Calculated properties

Sc on Zr's site next to Ta on Zr's site in monoclinic ZrO2 in P21/c (charge +1, spin 1/2, about C1 symmetry, nucleus: Zr with 7 O at 2.06 to 2.23 Å, 2.2 Å from the atom with the most spin) was studied in DD-PBE0 on HSE06 geometries, where its e²qQ/h (⁹¹Zr) equals -26.2 MHz and its Voronoi spin population of the atom equals -0.012 electrons.